{"compound": "β-trisilicon tetranitride", "system": "Si-vacancy pair (SiN–VN), charge +1, spin 1/2, on the N site with 3 Si at a mean 1.73 Å and the N site with 3 Si at a mean 1.74 Å, about C1 symmetry, nucleus: N with 3 Si at 1.74 to 1.79 Å, 4.32 Å from the atom with the most spin", "method": "r²SCAN on HSE06 geometries", "remark": "in a test radical the isotropic part was over 25% off the all-electron value", "isotropic ¹⁴N hyperfine coupling a [MHz]": 22.3, "axial ¹⁴N hyperfine coupling b (A∥ = a + 2b) [MHz]": 2.16}
{"compound": "wurtzite GaN", "space_group": "P63mc", "system": "B on Ga's site next to a vacancy of Ga, charge -2, spin 1/2, about C1 symmetry, nucleus: N with 1 B at 1.60 Å and 2 Ga at 1.99 to 2.00 Å, with the most spin", "method": "r²SCAN on HSE06 geometries", "remark": "in a test radical the isotropic part was over 25% off the all-electron value", "isotropic ¹⁴N hyperfine coupling a [MHz]": 61.4, "axial ¹⁴N hyperfine coupling b (A∥ = a + 2b) [MHz]": 38.2}